Ga$_{4}$Al$_{4}$N$_{5}$P$_{3}$ (space group Pm, #6)
functional: PBE
theoretical energy of the lowest unoccupied state relative to the highest occupied state: 0.000 eV

Sn$_{9}$Si$_{3}$O$_{16}$ (space group C222, #21), neutral H interstitial, supercell of 28 atoms
functional: PBE
theoretical energy of the lowest unoccupied state relative to the highest occupied state: 0.000 eV

WMoS4 (space group P-6m2), neutral Mo vacancy, 24-atom cell
functional: HSE06
remark: doubtful: the moment doesn't fit the electron count, so bands are partly filled on this k-mesh
theoretical energy of the lowest unoccupied state relative to the highest occupied state: 0.000 eV
net magnetic moment of the simulation cell (spin only): 1.5 μB
maximum spin magnetic moment on a single atom: 0.188 μB

PbSnSe$_{2}$ (space group P1, #1), neutral missing Sn atom (site 1 of 3), supercell of 24 atoms
functional: PBEsol
theoretical energy of the lowest unoccupied state relative to the highest occupied state: 0.000 eV

Li2TiMoO6 (space group R3), Zn substituting for Li (6-fold site), 25% Zn
functional: LDA+U
theoretical energy of the lowest unoccupied state relative to the highest occupied state: 0.000 eV

NaZnP (space group P4/nmm), Ga substituting for Zn, under +3% of biaxial strain in the (001) plane, 1 in 8
functional: PBE+D4
theoretical energy of the lowest unoccupied state relative to the highest occupied state: 0.000 eV

γ-SnF$_{2}$, In atom occupying a Sn lattice site, In doping level: 12.5%
functional: PBE0@PBE
theoretical energy of the lowest unoccupied state relative to the highest occupied state: 2.033 eV
net magnetic moment of the simulation cell (spin only): 1 μB
maximum spin magnetic moment on a single atom: 0.296 μB

WMoS$_{3}$Te (space group P3m1, #156), neutral Te antisite on the Mo site, supercell of 24 atoms
functional: PBE+D3(BJ)
theoretical energy of the lowest unoccupied state relative to the highest occupied state: 0.000 eV

nevskite (BiSe)
functional: HSE06
theoretical energy of the lowest unoccupied state relative to the highest occupied state: 0.181 eV

W$_{4}$S$_{3}$Se$_{5}$ (space group P3m1, #156), Cl atom occupying a Se lattice site (site 1 of 5), Cl doping level: 20%
functional: LDA
theoretical energy of the lowest unoccupied state relative to the highest occupied state: 0.000 eV

InGa$_{3}$S$_{4}$ (space group P3m1, #156), neutral missing Ga atom (site 1 of 3), supercell of 32 atoms
functional: HSE06
remark: doubtful: the k-mesh, or the interpolation on it, may be too coarse
theoretical energy of the lowest unoccupied state relative to the highest occupied state: 0.256 eV
net magnetic moment of the simulation cell (spin only): 1 μB
maximum spin magnetic moment on a single atom: 0.094 μB

LaAlSi (space group I4$_{1}$md, #109), neutral Al antisite on the La site, supercell of 30 atoms
functional: AM05
theoretical energy of the lowest unoccupied state relative to the highest occupied state: 0.000 eV

CsCl-type ScRh, neutral Rh antisite on the Sc site, supercell of 32 atoms
functional: B3LYP
remark: doubtful: the moment doesn't fit the electron count, so bands are partly filled on this k-mesh
theoretical energy of the lowest unoccupied state relative to the highest occupied state: 0.000 eV
net magnetic moment of the simulation cell (spin only): 1.501 μB
maximum spin magnetic moment on a single atom: 0.967 μB

Te$_{5}$Se (space group C2, #5)
functional: PBEsol
theoretical energy of the lowest unoccupied state relative to the highest occupied state: 0.060 eV

Al$_{2}$NP (space group P3m1, #156), neutral O interstitial, (0001) biaxial strain ε = -2% (indexed on the ordered crystal's axes), 36 atoms per cell
functional: PBE+D3
theoretical energy of the lowest unoccupied state relative to the highest occupied state: 0.000 eV

ScIn$_{2}$GaN$_{4}$ (space group P3m1, #156), neutral missing In atom (site 1 of 2), supercell of 32 atoms
functional: PBE0
theoretical energy of the lowest unoccupied state relative to the highest occupied state: 0.983 eV
net magnetic moment of the simulation cell (spin only): 3 μB
maximum spin magnetic moment on a single atom: 0.583 μB

Si$_{6}$Ge$_{5}$Sn (space group P3m1, #156), neutral native Sn interstitial, supercell of 36 atoms
functional: r²SCAN
theoretical energy of the lowest unoccupied state relative to the highest occupied state: 0.000 eV

Ga$_{6}$AsN$_{5}$ (space group P31m, #157), Pb atom occupying a Ga lattice site (site 2 of 3), 1-in-18 replacement
functional: PBE
theoretical energy of the lowest unoccupied state relative to the highest occupied state: 0.000 eV

GeCSi10 (space group P1)
functional: PBE
theoretical energy of the lowest unoccupied state relative to the highest occupied state: 0.062 eV

In$_{2}$Ga$_{2}$SSe$_{3}$ (space group P3m1, #156), Zn atom occupying a Ga lattice site (site 2 of 2), 1-in-8 replacement
functional: HSE06
theoretical energy of the lowest unoccupied state relative to the highest occupied state: 0.000 eV

CaCH2O3Cl (space group C2/m), Te substituting for Cl, 1 in 4
functional: HSE06@PBE
theoretical energy of the lowest unoccupied state relative to the highest occupied state: 1.199 eV
net magnetic moment of the simulation cell (spin only): 1 μB
maximum spin magnetic moment on a single atom: 0.351 μB

HgZnSSe (space group R3m), Au substituting for Hg, under +3% of biaxial strain in the (0001) plane (on the ordered crystal's own axes), 14.3% Au
functional: PBE+D3
theoretical energy of the lowest unoccupied state relative to the highest occupied state: 0.000 eV

ZnSiO$_{3}$ (space group R32, #155), Fe atom occupying a Si lattice site, 1-in-8 replacement
functional: LDA
theoretical energy of the lowest unoccupied state relative to the highest occupied state: 0.000 eV

LaYNb$_{2}$O$_{8}$ (space group C2, #5), H atom occupying an O lattice site (site 1 of 4), H doping level: 6.25%
functional: HSE06@PBE
remark: doubtful
theoretical energy of the lowest unoccupied state relative to the highest occupied state: 1.317 eV
net magnetic moment of the simulation cell (spin only): 1 μB
maximum spin magnetic moment on a single atom: 0.448 μB

B$_{6}$N$_{5}$P (space group R3, #146), neutral P antisite on the B site (site 1 of 4), supercell of 48 atoms
functional: GFN1-xTB (tight binding)
theoretical energy of the lowest unoccupied state relative to the highest occupied state: 3.577 eV

InGaSeTe (space group P3m1, #156)
functional: revPBE+D3(BJ)
theoretical energy of the lowest unoccupied state relative to the highest occupied state: 0.089 eV

Mn$_{2}$V$_{2}$O$_{7}$ (space group C2/m, #12), F atom occupying an O lattice site (4-fold site), 1-in-21 replacement
functional: r²SCAN
theoretical energy of the lowest unoccupied state relative to the highest occupied state: 0.000 eV

SiGe (space group P-1)
functional: GFN1-xTB (tight binding)
theoretical energy of the lowest unoccupied state relative to the highest occupied state: 0.161 eV

ZrSiSe (space group P4/nmm, #129), S atom occupying a Se lattice site, 1-in-8 replacement
functional: PW91
theoretical energy of the lowest unoccupied state relative to the highest occupied state: 0.000 eV

Si$_{3}$Ge$_{5}$ (space group Cm, #8), Sb atom occupying a Si lattice site (next to 1 Ge and 3 Si), Sb doping level: 16.7%
functional: LDA
theoretical energy of the lowest unoccupied state relative to the highest occupied state: 0.000 eV

Sn$_{3}$STe$_{2}$ (space group P$\bar{3}$m1, #164), neutral Te antisite on the S site, supercell of 24 atoms
functional: LAK
theoretical energy of the lowest unoccupied state relative to the highest occupied state: 0.000 eV

InGa$_{5}$N$_{6}$ (space group Cm, #8), Sb atom occupying a N lattice site (site 1 of 6), 1-in-18 replacement
functional: PBE+D3
theoretical energy of the lowest unoccupied state relative to the highest occupied state: 0.000 eV